Al2Sc (Fd-3m, no. 227) | RPBE on rescaled r²SCAN geometries (remark: not checked against measurements) | bulk ballistic G/A along [001] (T = 300 K) 0.523 ×10¹⁵ S/m²
Pd2Al3 (P-3m1) | PBEsol on rescaled r²SCAN geometries (remark: not checked against measurements) | bulk ballistic G/A along [2-1-10] (T = 300 K) 0.558 ×10¹⁵ S/m²